DFT results

Task: estimate the HSE06@PBE result for a two-dimensional crystal of PbO (lead monoxide) (+1% in-plane biaxial strain).
Answer: ionization potential (IP) 5.35 eV

Task: estimate the r²SCAN result for TiSi2C3 (P3m1) (at 20 GPa).
Answer: calculated E_gap 0.00 eV

Q: What does PET-MAD-S 1.6 (machine-learned potential) give for spinel ZnIn2O4 (Fd-3m) (+1.2% uniaxial strain along [001])?
A: The E(ε) − E(0) is 0.698 meV atom⁻¹ and the uniaxial stress (+ tensile, − compressive) is 1.524 GPa.

Q: What does MS2 give for a two-dimensional crystal of InSe (indium monoselenide) (-0.75% in-plane biaxial strain)?
A: The electron affinity is 4.05 eV.

Task: estimate the PET-MAD-S 1.6 (machine-learned potential) result for SnCs4S4 (No. 215) (uniaxial strain ε = +0.75% along [110]).
Answer: E(ε) − E(0) 0.103 meV atom⁻¹ and uniaxial stress (+ tensile, − compressive) 0.136 GPa

Task: estimate the GFN1-xTB (tight binding) result for NbS2 (niobium disulphide) (No. 205) (at 8 GPa).
Answer: mean atomic volume 15.7 Å^3/atom

Q: What does rev-vdW-DF2 give for Mg3H4O5 (No. 164) (uniaxial strain ε = +1% along [1-100])?
A: The electron effective mass is 0.43 m_e.

Q: What does SCAN give for B3 aluminum arsenide (uniaxial strain ε = +1.2% along [001])?
A: The hole conductivity effective mass (directional harmonic mean) is 0.275 m_e, the E(ε) − E(0) is 0.840 meV atom⁻¹ and the uniaxial stress (+ tensile, − compressive) is 1.000 GPa.